Computed values

With PBEsol, we obtain for SiO2: α-quartz with 1 N and 3 H added, in charge state +1, structure bfadc3 an energy relative to the starting structure of -1.23 eV.

With PBEsol, we obtain for GaN: GaN with 1 Al and 2 H added, and 1 Ga removed, in charge state +2, structure df577a an energy relative to the starting structure of 0.01 eV.

Calculations on SiC: 4H-SiC with 1 N and 1 H added, structure 9fb516 with PBEsol yield an energy relative to the starting structure of -2.76 eV.

With PBEsol, we obtain for Si: the Si(001) surface with 2 F and 2 O added, structure ec1e0a an energy relative to the starting structure of -0.36 eV.

Calculations on AlN: AlN with 2 O added and 3 N removed, in charge state +2, structure 62e3cc with PBEsol yield an energy relative to the starting structure of -1.20 eV.

With r²SCAN, we obtain for Al2O3: α-Al2O3 with 1 O and 1 H added, in charge state −1, structure 527bf9 an energy relative to the starting structure of -0.15 eV.

Calculations on In2O3: In2O3 with 1 Ga, 1 O and 1 H added, and 1 In removed, in charge state +1, structure c2fe80 with PBEsol yield an energy relative to the starting structure of -0.15 eV.

With r²SCAN, we obtain for GaAs: the GaAs(110) surface with 1 O, 1 S and 2 H added, structure 5390f5 an energy relative to the starting structure of -0.39 eV.